With HSE06, we obtain for intermetallic Mn2FePdNi2(110) in P4mm (7.7 Å film) a largest spin moment on one atom of 4.407 μB.

Calculations on Ge2Si7C in Cm with MS0 yield a density of states within about 0.4 eV of the Fermi level of 0.033 states/eV per atom.

Calculations on the point defect Pt_Ge in hexagonal-diamond germanium in P63/mmc (1 in 36) with r²SCAN+SOC yield a substitution energy of 0.41 eV.

Calculations on the point defect Cu_Mg in antifluorite magnesium plumbide (1 in 16) with HSE06 yield a density of states within about 0.4 eV of the Fermi level of 0.125 states/eV per atom.

With HSE06, we obtain for the point defect Fe_Ni in intermetallic La2Ni2Ga in P4/mbm (1 in 12) a substitution energy of 2.90 eV.

With HSE06, we obtain for the point defect V_B^{0} (site 4 of 6) in Na3B20 (sodium boride) in Cmmm (46-atom cell) a density of states within about 0.4 eV of the Fermi level of 0.049 states/eV per atom.

Calculations on the point defect V_S^{0} (site 2 of 2) in La5AgS8 (lanthanum silver sulfide) in I-4 (28-atom cell, from the pure elements) with HSE06 yield a formation energy of 3.44 eV.

Calculations on the point defect Sb_Sn (site 3 of 3) in Sn3Ge5 (tin germanide) in Cm (1 in 12) with HSE06 yield a density of states within about 0.4 eV of the Fermi level of 0.145 states/eV per atom.

With r²SCAN+D3(BJ), we obtain for Al4Ga4TeSe3S4 in P3m1 a computed band gap of 1.62 eV.

Calculations on the point defect Si_Ge (next to 4 Ge and 4 Zr) in ZrAuGe2 (zirconium gold germanide) in P4/nmm (1 in 16) with HSE12s yield a density of states within about 0.4 eV of the Fermi level of 0.362 states/eV per atom.

With LDA (VWN), we obtain for CoAl (cobalt aluminide) in P213 a density of states within about 0.4 eV of the Fermi level of 0.948 states/eV per atom.

With PBEsol, we obtain for the point defect Ta_Pd in pyrite-type palladium pernitride in Pa-3 (1 in 16) (remark: doubtful) a substitution energy of -0.92 eV.

Calculations on Ba3Fe2SnO9 (barium iron tin oxide) in P-3m1 with MACE-MPA-0 (machine-learned potential) yield a bulk modulus of 118 GPa.

Calculations on the point defect O_C in Sc5C (scandium carbide) in R-3m (1 in 4) with LDA yield a density of states within about 0.4 eV of the Fermi level of 1.332 states/eV per atom.

Calculations on the (10-10) surface of Ti5Co7 in P-3m1 (8.2 Å film) with r2SCAN (remark: doubtful) yield a work function of 4.09 eV.

Calculations on the (101) facet of AuGaSe2 (gold gallium selenide) in P42/m (8.8 Å film) with HSEsol yield a computed smallest direct gap of 3.036 eV.

With HSE06, we obtain for the point defect In_i^{0} in Ga2In2PAs3 in Fmm2 (32-atom cell) a computed gap between filled and empty levels of 0.000 eV.

Calculations on the point defect V_Ba^{0} in Ba2ZrTiO6 (barium zirconium titanium oxide) in P4mm (30-atom cell) with DD-PBE0 yield a computed gap between filled and empty levels of 0.000 eV, a net spin moment of the cell of 2 μB and a largest spin moment on one atom of 0.375 μB.

Calculations on the (100) facet of Al2MoO6 (aluminum molybdenum oxide) in P42/mnm (4.5 Å film) with HSE06 yield a mean distance to the nearest neighbour of 1.752 Å, a distance between the film's outermost nuclei of 4.390 Å and a shortest distance between two atoms of 1.722 Å.

Calculations on intermetallic WCu4Al3(110) in P4/mmm (3.9 Å film) with HSEsol (remark: doubtful: it includes the strain energy of another functional's geometry) yield a surface energy of 1.48 J/m2.

With LDA, we obtain for defect wurtzite HC2N3(110) (3.9 Å film) an electron affinity of 4.07 eV.

With OFR2, we obtain for BiPbO2Cl(110) in Cmcm (10.2 Å film) an ionization energy of 5.31 eV.

With SevenNet-0+D3(BJ) (machine-learned potential), we obtain for Pd substituting for Mg in Mg2PN3 in Cmc21 (1 in 12) a substitution energy of 3.79 eV.

Calculations on the point defect F_Cl (site 2 of 3) in La2H2Cl3I in P3m1 (1 in 12) with HSE06+D3 yield a lattice constant a of 4.057 Å, a lattice constant c of 13.86 Å, a mean distance from the doped site to its 6 nearest neighbours of 2.566 Å and a change in volume per atom of -1.107 %.

With DD-r²SCANH, we obtain for the point defect N_P (site 1 of 5) in Ga7InP5As3 in Pm (1 in 10) a computed widest gap near the Fermi level of 0.432 eV and a computed gap between filled and empty levels of 0.432 eV.

With r2SCAN, we obtain for intermetallic HfTiAuCu(110) in P4mm (11.6 Å film) a surface energy of 1.79 J/m2.

With PBEsol, we obtain for the (111) facet of Ni6In2C (nickel indium carbide) in Fm-3m (17.3 Å film) a surface energy of 1.53 J/m2.

With PBEsol, we obtain for Ti3RhPt2 in P4/mmm an elastic constant C33 of 347.7 GPa, an elastic constant C44 of 88.61 GPa, a Poisson's ratio (Hill average) of 0.337, a longitudinal speed of sound in a polycrystal of 5.172 km/s, a transverse speed of sound in a polycrystal of 2.562 km/s and an elastic Debye temperature of 348.7 K.

With PBEsol, we obtain for intermetallic Pt7Ag5 in P2/m a density of states within about 0.4 eV of the Fermi level of 0.864 states/eV per atom.

With LDA, we obtain for CsRbTlCl5 (cesium rubidium thallium chloride) in Imm2 (remark: doubtful: it includes the strain energy of another functional's geometry) an energy of mixing from Cs2TlCl5 and Rb2TlCl5 in the I4mm structure of 2.409 meV/atom.

Calculations on intermetallic Ru2RhCo5 in P3m1 with PBEsol (remark: doubtful) yield a lattice constant a of 2.588 Å and a lattice constant c of 16.11 Å.

Calculations on the (11-20) facet of Hf4C3 (hafnium carbide) in R-3m (4.9 Å film) with r²SCAN+SOC yield a density of states within about 0.2 eV of the Fermi level of 0.562 states/eV per atom.